First-principles data

We ran SCAN+rVV10 on TiTaNi2Al2Si2 in Pmm2 and found that its ΔEf is -0.34 eV atom⁻¹.